Computed values

| Formula | Symmetry | Functional | Wavenumber of the highest-lying longitudinal polar phonon [1/cm] |
|---|---|---|---|
| alpha-PbO2-type GeO$_2$ | Pbcn | r2SCAN | 807 |
| MgAlO(PO4) | P21/c | r2SCAN | 1246 |